Simulation summary

[r2SCAN+rVV10] a free-standing (010) film of 6 cation layers cut from polar orthorhombic (Pca21) ZrO2, polar axis c, with 1 × (O replaced by NH) on each face per 27 Å² cell (remark: not checked against measurements): percent change in the distance between cation planes 1 and 2 with respect to the bulk (counting inward from each surface and averaging the two) = 7.4 %, percent change in the distance between cation planes 2 and 3 with respect to the bulk (counting inward from each surface and averaging the two) = -0.2 %, percent change in the distance between cation planes 3 and 4 with respect to the bulk (counting inward from each surface and averaging the two) = 0.0 %